Simulation summary

Task: estimate the PET-MAD-S 1.6 (machine-learned potential) result for HfTi2Nb2N5 [R-3m] (+2.4% uniaxial strain along [11-20]).
Answer: average volume per atom 10.6 A^3/atom

Task: estimate the r²SCAN result for Sr4Ti2CrO10 [No. 139].
Answer: maximum local spin moment 2.010 μB

Q: What does PBEsol give for Ga5AlP6 [No. 8] (+1.5% biaxial strain parallel to (001))?
A: The me* is 0.29 mₑ.

Q: What does GFN1-xTB (tight binding) give for IrNi3Si4 [No. 6] (remark: doubtful: it relaxed to a cell whose proportions differ from the given one's by over 8%)?
A: The average volume per atom is 14.2 A^3/atom.

Q: What does PBE give for K8Te3Se [Pm-3m]?
A: The isotropic Poisson ratio (VRH) is 0.278, the longitudinal sound velocity vl (polycrystalline) is 3.102 km s⁻¹, the shear sound speed (polycrystalline) is 1.721 km s⁻¹ and the θD from elastic constants is 160.9 K.

Task: estimate the PBE result for In5Sb4Bi [No. 160].
Answer: average volume per atom 37.3 A^3/atom

Q: What does r²SCAN give for TlSe [P63/mmc] (-0.5% biaxial strain in the (0001) plane)?
A: The εzz (z normal to the (0001) plane) is 0.297 %.

Q: What does r2SCAN+rVV10 give for GeCr2SiS6 [No. 146] (remark: not the ground state)?
A: The E_form is -0.83 eV per atom.

Task: estimate the r2SCAN+rVV10 result for TaNbS2Te2 [No. 187] (-3% biaxial strain parallel to (0001)).
Answer: DOS within ~0.2 eV of EF 0.997 states/eV per atom

Task: estimate the PBEsol result for PbTi2SnO6 [No. 123] (under an applied pressure of 3 GPa).
Answer: average volume per atom 11.8 A^3/atom

Q: What does PBEsol give for AuCuSb [No. 25]?
A: The DOS within ~0.2 eV of EF is 0.366 states/eV per atom.

Q: What does PBE give for carborundum (SiC) [No. 194] (uniaxial strain ε = -1% along [11-20])?
A: The frequency of the lowest Γ-point optical mode (negative values denote imaginary frequencies) is 157.0 cm⁻¹.